Calculated properties

crystal; space group; case; functional; remark; result
tetragonal SrHg2Al2; I4/mmm; -; PBEsol+D3(BJ); -; calculated band gap 0.00 eV
orthorhombic Al2B3N5; Imm2; -; r²SCAN; without LO-TO splitting; top zone-centre optical mode 1067 cm-1
tetragonal In2GeS; I-42d; -; GGA-PBEsol; -; bulk modulus B0 50 GPa
monoclinic NaSr2LaS4; P2/m; -; MS0; -; harmonic mean of the directional hole effective masses 0.968 mₑ
orthorhombic Cd2Zn2S3Se; Pmm2; -; DD-PBE0; -; calculated band gap 2.31 eV
tetragonal NaAgCdGeSe4; I-4; -; r²SCAN; doubtful; εs 9.7
tetragonal Cu2ScAlSe4; I-42m; -; GW (G0W0@HSE06); -; calculated lowest direct bandgap 2.549 eV
cubic PtAg3; Pm-3m; +3% uniaxial strain along [111]; r²SCAN; -; volume 16.8 A^3/atom